Simulation summary

MPB, on r2SCAN+rVV10 with the gap of HSE06 run on B₅C₂ (#15) finished: min. wavelength for anomalous dispersion (negative β2) in a waveguide = 505 nm
MPB, on r2SCAN with the gap of HSE06 run on Ca2BN2Cl (R-3m) finished: min. wavelength for anomalous dispersion (negative β2) in a waveguide = 716 nm
MPB, on r2SCAN with the gap of HSE06 run on hafnium tin oxide (Hf₂SnO₆) (#14), gap: HSE06 finished: min. wavelength for anomalous dispersion (negative β2) in a waveguide = 545 nm
MPB, on r2SCAN+rVV10 with the gap of HSE06 run on AlSiSe₃ (#162) finished: min. wavelength for anomalous dispersion (negative β2) in a waveguide = 662 nm
MPB, on r2SCAN+rVV10 with the gap of HSE06 run on Bi₂SbAsO₈ (#4) finished: min. wavelength for anomalous dispersion (negative β2) in a waveguide = 597 nm
MPB, on r2SCAN with the gap of HSE06 run on stishovite (silica) finished: min. wavelength for anomalous dispersion (negative β2) in a waveguide = 414 nm
MPB, on r2SCAN with the gap of HSE06 run on LaB3O6 (Pca21) finished: min. wavelength for anomalous dispersion (negative β2) in a waveguide = 485 nm
MPB, on r2SCAN with the gap of HSE06 run on lithium magnesium sulfide (Li₂Mg₂S₃) (#194) finished: min. wavelength for anomalous dispersion (negative β2) in a waveguide = 629 nm
MPB, on r2SCAN with the gap of HSE06 run on Sr₃Ca₂LuAlSn₅O₁₈ (#11) finished: min. wavelength for anomalous dispersion (negative β2) in a waveguide = 585 nm
MPB, on r2SCAN+rVV10 with the gap of HSE06 run on Ga2Al3Sb3Te3 (P1) (remark: the shortest wavelength that was tried) finished: min. wavelength for anomalous dispersion (negative β2) in a waveguide = 1038 nm
MPB, on r2SCAN with the gap of HSE06 run on lanthanum yttrium aluminum oxide (LaYAl₂O₆) (#26) finished: min. wavelength for anomalous dispersion (negative β2) in a waveguide = 513 nm
MPB, on r2SCAN with the gap of G0W0 from r2SCAN run on GaAl(BO₃)₂ (#148), gap: G0W0 finished: min. wavelength for anomalous dispersion (negative β2) in a waveguide = 470 nm
MPB, on r2SCAN with the gap of HSE06 run on SnB₂O₅ (#14) finished: min. wavelength for anomalous dispersion (negative β2) in a waveguide = 624 nm